First-principles data

DFT-r2SCAN predicts that PdRh2Ru (space group R-3m) has a states at the Fermi level per eV per atom of its element (Ru 4d) of 1.01, a states at the Fermi level per eV per atom of its element (Rh 4d) of 0.92 and a states at the Fermi level per eV per atom of its element (Pd 4d) of 0.64.
DFT-r2SCAN predicts that ZnPd3La2P4 (space group P-4m2) has a states at the Fermi level per eV per atom of its element (La 5d) of 0.29, a states at the Fermi level per eV per atom of its element (La 4f) of 0.12, a states at the Fermi level per eV per atom of its element (Pd 4d) of 0.30, a states at the Fermi level per eV per atom of its element (Zn 3d) of 0.013 and a states at the Fermi level per eV per atom of its element (P 3p) of 0.35.
DFT-r2SCAN predicts that BaPt6Al12 (space group R-3m) has a states at the Fermi level per eV per atom of its element (Ba 5d) of 0.24, a states at the Fermi level per eV per atom of its element (Pt 5d) of 0.089 and a states at the Fermi level per eV per atom of its element (Al 3p) of 0.15.
DFT-r2SCAN predicts that Hf2WPd (space group P4/mmm) has a states at the Fermi level per eV per atom of its element (Hf 5d) of 0.50, a states at the Fermi level per eV per atom of its element (W 5d) of 0.85 and a states at the Fermi level per eV per atom of its element (Pd 4d) of 0.19.
DFT-r2SCAN predicts that TaTcSi (space group P-62m) has a states at the Fermi level per eV per atom of its element (Ta 5d) of 0.90, a states at the Fermi level per eV per atom of its element (Tc 4d) of 0.93 and a states at the Fermi level per eV per atom of its element (Si 3p) of 0.11.
DFT-r2SCAN predicts that Ga2CuPtTi2 (space group P-6m2) has a states at the Fermi level per eV per atom of its element (Ti 3d) of 0.76, a states at the Fermi level per eV per atom of its element (Pt 5d) of 0.18, a states at the Fermi level per eV per atom of its element (Cu 3d) of 0.13, a states at the Fermi level per eV per atom of its element (Ga 4s) of 0.011 and a states at the Fermi level per eV per atom of its element (Ga 4p) of 0.23.
DFT-r2SCAN gives AgTmSi (space group P-62m) a states at the Fermi level per eV per atom of its element (Tm 5d) of 0.23, a states at the Fermi level per eV per atom of its element (Ag 4d) of 0.023 and a states at the Fermi level per eV per atom of its element (Si 3p) of 0.10.
DFT-r2SCAN predicts that Ti8CoGa2 (space group Immm) has a states at the Fermi level per eV per atom of its element (Ti 3d) of 0.66, a states at the Fermi level per eV per atom of its element (Co 3d) of 0.38, a states at the Fermi level per eV per atom of its element (Ga 4s) of 0.010 and a states at the Fermi level per eV per atom of its element (Ga 4p) of 0.16.
DFT-r2SCAN gives GaCu2Y3 (space group P4/mmm) a states at the Fermi level per eV per atom of its element (Y 4d) of 0.84, a states at the Fermi level per eV per atom of its element (Cu 3d) of 0.10, a states at the Fermi level per eV per atom of its element (Ga 4s) of 0.028 and a states at the Fermi level per eV per atom of its element (Ga 4p) of 0.35.
DFT-r2SCAN gives InNi4La2As3 (space group P-4m2) a states at the Fermi level per eV per atom of its element (As 4p) of 0.29.
DFT-r2SCAN predicts that Ni6Fe2W (space group C2/m) has a states at the Fermi level per eV per atom of its element (W 5d) of 0.90, a states at the Fermi level per eV per atom of its element (Fe 3d) of 0.76 and a states at the Fermi level per eV per atom of its element (Ni 3d) of 0.81.
r2SCAN+U gives Ca2BiNiO6 (space group P21/m) a states at the Fermi level per eV per atom of its element (Ca 3d) of 0.010, a states at the Fermi level per eV per atom of its element (Ni 3d) of 0.21, a states at the Fermi level per eV per atom of its element (Bi 6s) of 0.005, a states at the Fermi level per eV per atom of its element (Bi 6p) of 0.008 and a states at the Fermi level per eV per atom of its element (O 2p) of 0.15.
DFT-r2SCAN gives Fe9Mo2Zr (space group R-3m) a states at the Fermi level per eV per atom of its element (Zr 4d) of 0.32, a states at the Fermi level per eV per atom of its element (Mo 4d) of 0.95 and a states at the Fermi level per eV per atom of its element (Fe 3d) of 0.38.
DFT-r2SCAN predicts that Na2MgPdH6 (space group P4/mmm) has a states at the Fermi level per eV per atom of its element (Pd 4d) of 0.24 and a states at the Fermi level per eV per atom of its element (H 1s) of 0.061.
r2SCAN+rVV10 gives Ag2SbAsTe4 (space group P2/m) a states at the Fermi level per eV per atom of its element (Ag 4d) of 0.068, a states at the Fermi level per eV per atom of its element (Sb 5s) of 0.14, a states at the Fermi level per eV per atom of its element (Sb 5p) of 0.13, a states at the Fermi level per eV per atom of its element (As 4s) of 0.032, a states at the Fermi level per eV per atom of its element (As 4p) of 0.26 and a states at the Fermi level per eV per atom of its element (Te 5s) of 0.012.
r2SCAN+rVV10 gives UCe2Ca3As6 (space group C2/m) a states at the Fermi level per eV per atom of its element (As 4p) of 0.010.